Computed values

* GaAl3N4 in P-43m, (210) surface, ending in Ga (out of GaAl) over half a plane of N, half a plane of Al and 2 N, from the bulk band edges: HSE06 E<sub>vac</sub> − E<sub>CBM</sub> 1.1 eV
* (100) C<sub>30</sub>H<sub>28</sub>Co<sub>2</sub>N<sub>6</sub>O<sub>10</sub> surface in #2, terminated by H (out of CH<sub>2</sub>), with HO (out of C<sub>2</sub>H<sub>3</sub>O), O, H (out of CoHO), CoO (out of CoHO), CH, H, CHNO, CN, CH, C<sub>2</sub>H<sub>2</sub> (out of C<sub>2</sub>H<sub>3</sub>O), C, C, CHNO, CH<sub>2</sub>, CH (out of CH<sub>2</sub>) and 2 C beneath, from the bulk band edges: HSE06 E<sub>vac</sub> − E<sub>CBM</sub> 2.0 eV
* Sr4ScMoO8 in P2/m, (001) surface, ending in 2 O over 2 Sr, from the bulk band edges: r²SCAN+U E<sub>vac</sub> − E<sub>CBM</sub> 2.2 eV
* Cu2Al2Te3Se in C2, (001) surface, ending in Te over Al, from the bulk band edges: r²SCAN+rVV10 E<sub>vac</sub> − E<sub>CBM</sub> 3.7 eV